Simulation summary

Formula & Symmetry & Case & Method & Remark & net μ_spin per cell [Bohr magnetons] & Largest atomic spin magnetic moment [Bohr magnetons] \\
\hline
BaRuO4 & P21/c & F substituting for O (site 4 of 4), 1 in 16 & DFT-PBEsol & - & 7 & 0.855 \\
CuSiO3 & Pmma & Pt substituting for Cu, 1 in 6 & MS1 & not the ground state & 5 & 0.734 \\
cubic LiScPdSn & F-43m & neutral Sc_{Li} center, 32 atoms/cell & DFT (r2SCAN) & - & 1.986 & 0.680 \\
tetragonal Al2SnTe & I-42d & neutral Al_{Te} center, 32 atoms/cell & PBEsol+D3 & doubtful: the moment doesn't fit the electron count, so bands are partly filled on this k-mesh & 0.671 & 0.039 \\
monoclinic Li2BaSiSSe3 & Cm & Br_{Se} center (site 1 of 2), substitution level 1/12 & AM05 & - & 0.999 & 0.243 \\
beta-lithium phosphate & - & Br_{O} center (site 3 of 3), substitution level 1/16 & DFT-PBEsol & - & 0.999 & 0.260 \\
monoclinic Li3BiO4 & P2/c & F_{O} center (6-fold site), dopant: F, 4.17% & r2SCAN+D3(BJ) & - & 1 & 0.232 \\
orthorhombic strontium aluminate (SrAl2O4) & Ama2 & N_{O} center (site 1 of 3), dopant: N, 3.12% & AM05 & - & 1 & 0.669 \\
tetragonal GdZnAsO & P4/nmm & neutral As_{Gd} center, 32 atoms/cell & BEEF-vdW & - & 49 & 6.733 \\
hexagonal Ni2Mo3O8 & P63mc & Cr_{Ni} center (4-fold site), substitution level 1/4 & DFT-PBEsol & doubtful: the moment doesn't fit the electron count, so bands are partly filled on this k-mesh & 8.755 & 2.490 \\
ramsdellite TiO2 & Pnma & Lu substituting for Ti, 1 in 8 & DFT-PBEsol & doubtful: the moment doesn't fit the electron count, so bands are partly filled on this k-mesh & 0.688 & 0.130 \\
In2Ga4As3Sb3 & P31m & Pb substituting for In, 1 in 6 & hybrid DFT (HSE06) & doubtful & 0.500 & 0.057 \\